DFT results

- the reaction ring-C5* → CCCCC* on Rh(111), ring-C5: a ring of bare carbon atoms: rev-vdW-DF2 stretched C–C distance of the dissociating bond in the transition state 2.04 angstrom, rigid-slab imaginary frequency at the first-order saddle point, given as a positive number 342 cm-1, net Bader charge on the adsorbate in the activated complex -1.02 e, ZPE difference between transition state and initial state -0.04 eV
- CH2C(C)CO* → CH2CC* + CO* on Ru(10-15): rev-vdW-DF2 stretched C–C distance of the dissociating bond in the transition state 1.72 angstrom, rigid-slab imaginary frequency at the first-order saddle point, given as a positive number 352 cm-1, net Bader charge on the adsorbate in the activated complex -0.93 e, ZPE difference between transition state and initial state -0.05 eV